{"compound": "MnPt2Al", "space_group": "Fm-3m", "method": "LDA", "net magnetic moment μ [Bohr magnetons per atom]": 1.02}
{"compound": "CrFeGa2", "space_group": "P4/mmm, #123", "method": "optB86b-vdW", "net magnetic moment μ [Bohr magnetons per atom]": 0.00}
{"compound": "La2TiFeO6", "space_group": "P4/mmm, #123", "method": "r²SCAN", "net magnetic moment μ [Bohr magnetons per atom]": 0.39}
{"compound": "V5BO9", "space_group": "Cmc21, #36", "method": "r²SCAN", "net magnetic moment μ [Bohr magnetons per atom]": 0.67}